Formula & Space group & Case & Functional & Remark & Result \\
\hline
CCO* on Ir(100) & - & - & RPBE//rev-vdW-DF2 & the same calculation in rev-vdW-DF2 missed its lab check & formation energy (gas-phase references: CH$_{4}$, H$_{2}$O, H$_{2}$) 3.05 eV \\
SiH$_{3}$(NiPr$_{2}$)/hexagonal La$_{2}$O$_{3}$(0001) (clean) & - & coverage 0.83 × 10¹⁴ cm⁻², molecular state & r²SCAN+rVV10 & - & deformation energy of the surface 0.38 eV; adsorbate deformation energy 2.01 eV; E$_{int}$ between the deformed adsorbate and surface -3.54 eV; dispersion component of the adsorption energy from the nonlocal correlation functional -0.58 eV \\
Ta(NMe2)5 adsorbed on Ge(100)-(2×1), with one OH and one H on each dimer, and every OH on the same side of the row & - & coverage 0.78 × 10¹⁴ cm⁻², molecular state & r²SCAN+rVV10 & at best metastable, as a reacted form is lower in r2SCAN+rVV10 & total Bader charge summed over the adsorbate atoms, net of nuclear charge 0.04 e; change in vacuum level on adsorption -0.21 eV \\
added boron atom in amorphous TiSi & - & average over structural realizations & r²SCAN on a learned potential's geometries & the chain of hops may not join up in DFT; a learned potential made the glass & mean hop length along the easiest spanning path 1.4 Å \\
Ru & P6$_{3}$/mmc, #194 & (0001) cleavage through a layer of substitutional Co on Ru sites, 1 Co per 2 primitive in-plane unit cells (planar density 7.9 × 10¹⁴ cm⁻²), electrically neutral cell, fracture plane between layers initially 2.13 Å apart & r²SCAN+rVV10 on r²SCAN geometries & not checked against measurements & change in unrelaxed cleavage energy per Co atom with respect to the pristine crystal -0.45 eV; maximum traction under rigid separation (estimated at the r2SCAN peak-traction opening) 38.5 GPa; relative shift of the maximum traction from the pure-crystal value, estimated at the opening of maximum traction in r2SCAN -8.3 % \\
(110)-oriented tungsten with 7.1 × 10¹⁴ fluorine atoms/cm² added to its bare surface & - & recoil ejection of WF2 from the surface, outward normal recoil on the WF$_{2}$ moiety as a whole, bridging ligands shared with neighbours included, surface coordination 10 W-W/3 F-W, W 1.55 Å down from the highest atom, 0.85 nm² surface cell, 0 K, 12.25 eV, one trajectory & r²SCAN molecular dynamics & - & potential energy gained by the system at time 184.49 fs 9.44 eV; potential energy gained by the system at time 236.79 fs 9.83 eV; potential energy gained by the system at time 302.17 fs 9.74 eV \\
zinc-blende AlAs & F-43m & C on As's site next to Si on Al's site, charge 0, atom: C with 1 Si at 1.90 Å and 3 Al at 2.08 Å, part of the defect & r²SCAN ΔSCF & such values missed their lab check; one k-point can split like atoms by about 0.3 eV & C 1s XPS chemical shift vs. C on the As site (q = -1) 0.99 eV; initial-state contribution to the C 1s core-level shift relative to substitutional C on the As site in charge state -1 1.01 eV; final-state component of the C 1s CLS (vs. C_As with q = -1) -0.02 eV \\
tantalum at the coincidence-lattice interface of rhodium (111) with the oxygen-terminated (0001) face of α-quartz SiO$_{2}$ & - & area per solute 0.81 nm², supercell with 13:4 surface cells, rotation angle 13.9°, in-plane strains in SiO$_{2}$ of -1.5% and -1.5% & r²SCAN & not checked against measurements; an idealized interface, with no sites tried inside the SiO2; may depend strongly on the coverage & segregation energy at the most stable site, relative to a substitutional site in bulk Rh (negative = favorable segregation) -2.38 eV \\